compound; space group; theory; bulk modulus [GPa]
orthorhombic Cu2Zr7O16; Fddd; DFT-r2SCAN; 175
monoclinic Ba8O(O2)7; C2/m; DFT-r2SCAN; 72